HSE06 ΔSCF on r²SCAN+rVV10 geometries predicts that a surface O atom (bonded to H and 2 Al, and to Ta of the adsorbate; donating 2 H bonds to O; 0.2 Å above the adsorbate-free surface's top heavy atom) beside intact adsorbed Ta(NtBu)(NMe2)3 on hydroxylated α-Al2O3(0001) surface with 15.3 bridging OH groups per nm² (at a coverage of 0.73/nm²) (remark: its lab check passed, but had no case like this) has an O 1s core ionization energy (relative to the vacuum level of the surface with no adsorbate, calibrated using one experimental peak) of 535.49 eV and a XPS chemical shift of O 1s from the substrate component of 1.33 eV.

r2SCAN predicts that the aluminum-vacancy pair (Al_Hf–V_O) in monoclinic HfO2 (at the O site with 4 Hf neighbors (average distance 2.20 Å), spin moment 1 μB in the 0 charge state and 0 μB in the -1 charge state, with the 0 charge state in a metastable structure) (remark: the host also self-traps holes; such barriers missed their lab check, and real ones can be far lower) has a classical hole capture barrier at charge -1 from the configuration coordinate diagram of 1.70 eV and a Marcus hole-capture barrier, q = -1 of 1.61 eV.

PBE0-D3(BJ) on r²SCAN+rVV10 geometries gives the reaction Hf-O + HBr → Hf-Br + H-O of one molecule with one Hf-O bond in HfSiO4 in the amorphous state (single typical site: bond length 2.17 Å, Hf under attack with 6 O neighbors, departing O with 3 Hf neighbors and angles to the bond of 104° and 121°) (remark: the same calculation in r2SCAN+rVV10 missed its lab check on reaction energies; a learned potential made the glass; other bonds change too; the search is unsure in glasses with a metal; the molecule falls apart with no barrier) an energy of reaction from the separated gas molecule and glass, negative when energetically favored of 0.55 eV.

r²SCAN+rVV10 predicts that the band of the bend of OH bonded to Si (the higher in wavenumber of 2 such; one mode per cell) at the reacting site after the step O-SiMe3* + ZnEt2 → O-ZnEt* + SiMe3Et (earlier: SiMe3(NMe2) binds at O-H and loses NMe2 as HNMe2) on SiO2(101) (α-cristobalite, 4.9 single silanols/nm²) (slab model with a cell area of 1.6 nm²) (remark: such values missed their lab check in r2SCAN+rVV10; the product may have lower forms) has an ω_harm of 987 cm-1 and a harmonic vibrational frequency upon H-to-D isotopic substitution of 768 cm-1.

r2SCAN predicts that P21/c-phase Hf0.5Zr0.5O2 with 12.5% of the cation sites taken by Y and 6.25% of the anion sites taken by F (no applied stress, one SQS realization with cell contents Hf14Zr14Y4O60F4) (remark: not checked against measurements) has a shortest edge length of the pseudo-cubic unit cell of 5.193 angstrom, a median of the three pseudocubic lattice parameters of 5.223 angstrom and a length of the longest pseudocubic cell edge of 5.356 angstrom.

r²SCAN+rVV10//rev-vdW-DF2 predicts that Pt(CH3)3Cp adsorbed on Pt(111) (remark: the same calculation in rev-vdW-DF2 missed its lab check) has a formation energy (against Pt(CH3)3Cp(g)) of -1.66 eV and an energy of formation from Pt(s), CH4(g) and H2(g) of 8.60 eV.

rev-vdW-DF2 gives an ordered monolayer of the alcohol C8H18O (R-OH → RO* + H*, R = octyl, H* on a surface anion) on pristine (10-10) surface of wurtzite ZnO (remark: this kind of calculation missed its lab check; at one density or more, protons moved, so the layer isn't quite the equation's product) a packing density with the lowest energy per molecule among 2.98, 3.98 and 4.47 of 3.98 molecules/nm².

r2SCAN predicts that Re [P63/mmc] (pure shear stress on the (0001) plane in the [2-1-10] direction) (remark: in r2SCAN the structure is unstable, or nearly so, even before it's strained) has a strain along the plane normal under 1.4% shear of 0.0 %, a strain along the plane normal under 3.5% shear of 0.1 %, a strain along the plane normal under 7% shear of 0.3 %, a strain along the plane normal under 10.5% shear of 0.5 %, a strain along the plane normal under 12.2% shear of 0.4 % and a strain along the plane normal under 13% shear of 0.3 %.

G0W0@ωB97X-D3(BJ)//ωB97X-D3(BJ) predicts that gaseous Pt(CO)4 (name: tetracarbonylplatinum) (remark: not checked against measurements) has an ionization energy of occupied level 1, counted from the highest, degenerate levels grouped of 9.1 eV, an ionization energy of occupied level 2, counted from the highest, degenerate levels grouped of 11.3 eV, an ionization energy of occupied level 3, counted from the highest, degenerate levels grouped of 16.3 eV, an ionization energy of occupied level 4, counted from the highest, degenerate levels grouped of 17.2 eV, an ionization energy of occupied level 5, counted from the highest, degenerate levels grouped of 19.3 eV and an ionization energy of occupied level 6, counted from the highest, degenerate levels grouped of 19.7 eV.

HSE06 predicts that a Si vacancy near the interface of pseudomorphic Ge on Si(001) (4.8 Å into the Si from interface 1, at a site bonded to 4 Si) (remark: one site in one model) has a total spin magnetization in charge state 0 of 0.00 Bohr magnetons and a shortest Si···Si separation across the vacancy, charge state 0 of 2.94 angstrom.

rev-vdW-DF2//r²SCAN+rVV10 predicts that the reaction Sn* + F* + SiI4(g) → SnI* + SiFI3(g) at a top Sn atom (originally bonded to 5 O and 1 F) on fluorinated (110) face of rutile-phase SnO2 carrying 9.3 fluorine atoms per square nanometer (in-plane supercell area: 1.29 nm2) (remark: not checked against measurements; sensitive to the slab's thickness) has a reaction energy for uptake of the ligand of -1.01 eV.

PBE0-D3(BJ)//ωB97X-D3(BJ) predicts that the gas-phase oxygen transfer Rh(EtCp) + N2O → RhO(EtCp) + N2 (remark: the same calculation in ωB97M-V missed its lab check on transition metals' reaction enthalpies) has a Δ_rH(298 K) of -240.2 kJ/mol.